DFT results

B3LYP-D4/C-PCM predicts that the first transition state in the aqueous cleavage of the Si-O bond of Si(OH)2F-OSiH3 (a cluster model of SiO2) by water (helped by acetic acid) (3 further explicit waters, etchant at 1 mol/L, associative path; at this point: Si-O forms) has a Si–O_LG distance (LG: leaving group) of 1.652 angstrom, an imaginary frequency (absolute value) of 138 1/cm, a length of the partially formed Si-O bond of 2.292 angstrom and an angle between the forming bond and the leaving-group bond of 83 degrees.
HSE06//r2SCAN+rVV10 predicts that the removal of one surface atom as H2O(g) on free-OH-terminated a-SiO2 with 2.8 HF/nm² adsorbed (rearranged structure) (A = 1.45 nm² per surface cell) (remark: not checked against measurements; a rebuilt layer, which a real surface needn't reach; an upper bound; one patch of a glass that a learned potential made) has a removal energy at the easiest site found, with any ligands taken from the surface of 0.40 eV.
transition-state theory on optB88-vdW//r2SCAN+rVV10 gives the reaction MoO2Br2 → MoO2Br* + Br* on amorphous TiO2 film surface with an areal OH density of 4.1/nm² (1.46 nm² supercell, gas pressure 10 Pa) (remark: r2SCAN+rVV10 missed its lab check on sticking probabilities; one patch of a glass that a learned potential made; the saddle may be that of another motion; with estimated vibrations) a lg(k/s⁻¹) for the reaction starting from the adsorbed state, 250 °C of 11.0.
r2SCAN with HSE06 band edges predicts that interstitial Fe in HfO2 (space group P42/nmc) (in the growth that favours it most, with chemical potentials relative to the elements of 0 eV for Fe) (remark: a lower state may be missing; not checked against measurements) has a formation energy with the Fermi level at midgap of 2.72 eV.
r2SCAN+rVV10 predicts that bis(cyclopentadienyl)ruthenium adsorbed on bare TiSi2(001) in the C54 phase (slab cell with a surface area of 1.57 nm²) (remark: not checked against measurements; includes a rearrangement of the surface; the adsorbed molecule has a nearly broken bond; the slab has a lower form) has a non-dissociative adsorption energy (negative if bound) of -2.24 eV.
LAK on r2SCAN geometries predicts that a Ga atom (bonded to 4 O; 3.99 Å from the defect) at an O vacancy holding two H (charge +2; as one H on metal and a hydroxyl; the missing O was bonded to 1 Ga and 2 Zn; nearest metals Ga at 1.8 Å, Zn at 2.5 Å, Zn at 2.8 Å, In at 3.1 Å and Ga at 3.7 Å) in low-density a-InGaZnO4 model with ρ = 4.75 g·cm⁻³ (remark: such values missed their lab check; a learned potential made the glass) has a ⁷¹Ga NMR quadrupolar coupling parameter C_Q of 12.5 MHz.
r2SCAN+rVV10//rev-vdW-DF2 gives the reaction RuCl2(CO)3(g) + 1/3 Al(CH3)3(g) → Ru(s) + 1/3 AlCl3(g) + CH3Cl(g) + 3 CO(g) (remark: this method missed its lab check, putting depositions too far uphill) an electronic energy of reaction of 1.61 eV, a Gibbs reaction energy at 200 °C, all gases at 1 bar each of -0.42 eV, a Gibbs reaction energy at 300 °C, all gases at 1 bar each of -0.80 eV and a Gibbs reaction energy at 400 °C, all gases at 1 bar each of -1.18 eV.
TASK gives interstitial H near the interface of amorphous HfO2 on amorphous SiO2 (3.8 Å into the amorphous HfO2 from interface 1, bonded to 1 O at charge +1, bonded to 3 Hf at charge -1) (remark: one site in one model; shallow levels aren't counted) a stable charge state q at EF = EV (amorphous HfO2) of 1 e and a q at EF = E_CBM of amorphous HfO2 of -1 e.
r2SCAN (VASP) predicts that Ti_Si at a triple Shockley stacking fault (3SSF) of type (5,3) on (0001) in carborundum (SiC) (space group P6_3mc) (4H polytype, Zhdanov symbol read towards the Si-terminated face, charge state q = 0) has a Bader charge of Ti at the site nearest the fault plane of 1.8 e, a d_min(Ti–C) at the site closest to the fault plane of 1.998 angstrom, a Ti off-site displacement (site nearest the fault plane) of 0.00 angstrom, a titanium Bader net charge away from the fault (bulk-like site) of 1.8 e, a smallest titanium–carbon separation well away from the fault of 2.001 angstrom and a distance of the Ti atom from its ideal site in the bulk-like region far from the fault of 0.05 angstrom.
HSE06-D3(BJ)//r2SCAN+rVV10 predicts that the reaction [C5H9O2]* + HfCl4 → Cl* + [C5H9O2]HfCl3 at a full inhibitor layer of pivalic acid (bound by tBuCOOH + NH2* → C5H9O2* + NH3; 3.4 per nm²), less one molecule per cell, on amorphous Si3N4 with 4.3 NH2 and 4.3 NH per nm² (1.16 nm² cell) (remark: not checked against measurements; its edge-sharing tetrahedra may be unusually reactive; one patch of a glass that a learned potential made; the slab has a lower form) has a reaction energy to the adsorbed products, relative to the separated reactants of -0.81 eV and a ΔE_rxn (separated reactants → separated products) of 0.10 eV.
DD-RSH-CAM predicts that phosphorus on the aluminum site in ordered Sc0.125Al0.875N (space group Cm) (ordered-alloy cell, site 2a, N coordination number 4, mean interatomic distance to these N atoms 1.91 Å) has a shortest P–N separation, defect charge -2 of 1.74 angstrom, a displacement of P from the lattice site in charge state -2 of 0.75 angstrom, a shortest P–N separation, defect charge -4 of 1.87 angstrom and a displacement of P from the lattice site in charge state -4 of 0.87 angstrom.
PBEsol gives monoclinic (P21/c) ZrO2 where Al occupies 3.12% of the cation sites and F occupies 1.56% of the anion sites (0 GPa, Zr31AlO63F quasirandom supercell, single configuration) (remark: not checked against measurements) a ⟨ε∞⟩ of 5.21.